First-principles data

ordered Sn0.5Ge0.25Si0.25 in I-42d, No. 122, (101) surface | r²SCAN | surface energy: 0.94 J/m2
ZnGa2SnN4 in I-42m, No. 121, (111) surface | r²SCAN (remark: may be polar) | surface energy: 1.85 J/m2